Crystal	Space group	System	Method	Remark	Result
orthorhombic intermetallic CoPt5	Amm2	neutral interstitial O atom, 36-atom cell	DFT-PBEsol	doubtful	net magnetic moment of the simulation cell (spin only) 19.89 Bohr magnetons
monoclinic CdMgS2SeZn	Cc	-	mTASK	-	electron effective mass 0.29 m0
orthorhombic Sb4Sc5Se	Immm	-	DFT-PBEsol	-	elastic-constant Debye temperature T_D 317.3 K
ZrIrP	P31m	-	DFT-r2SCAN	-	DOS within ~0.4 eV of E_F 0.519 states/eV per atom
pyrochlore-type indium pyrosilicate	-	substitutional Co impurity at the In site, 1 in 8	r2SCAN+rVV10	-	ΔE_sub 2.3 eV
hexagonal intermetallic Co12NiPd3	P-6m2	-	DFT-HSE06	doubtful: it includes the strain energy of another functional's geometry	Co3Ni–Co3Pd mixing energy (P-6m2 endmembers as reference) -0.378 meV atom⁻¹
LaAuS2	C2/m	Hf substituting for La, 1 in 9	DFT-r2SCAN	-	calculated maximum bandgap in the neighbourhood of the Fermi energy 1.555 eV; calculated electronic gap between occupied and empty levels 0.000 eV
monoclinic scandium indium aluminum nitride (Sc3InAl2N6)	Pm	substitutional Zr impurity at the Sc site (site 2 of 3), 1 in 6	r2SCAN+D3(BJ)-ATM	-	calculated maximum bandgap in the neighbourhood of the Fermi energy 1.302 eV; calculated electronic gap between occupied and empty levels 0.000 eV